Calculated properties

N_O near the a-HfO₂/a-InGaZn₄O₇ interface, d = 5.5 Å from interface 2 into a-HfO₂, local coordination 4 × Hf by HSE06 hybrid DFT (remark: one site in one model; one charge is only metastable; includes a wider rearrangement of the stack; not converged with the cell's size; this method missed its lab check) → (+4/+3) charge transition level above the VBM of amorphous InGaZn₄O₇ 2.59 eV, depth of the (+4/+3) defect level below the conduction band edge of amorphous InGaZn₄O₇ -0.12 eV, (+4/+3) charge transition level above the VBM of amorphous HfO₂ 2.45 eV, depth of the (+4/+3) defect level below the conduction band edge of amorphous HfO₂ 3.10 eV, (+2/+1) charge transition level above the VBM of amorphous InGaZn₄O₇ 2.51 eV, depth of the (+2/+1) defect level below the conduction band edge of amorphous InGaZn₄O₇ -0.04 eV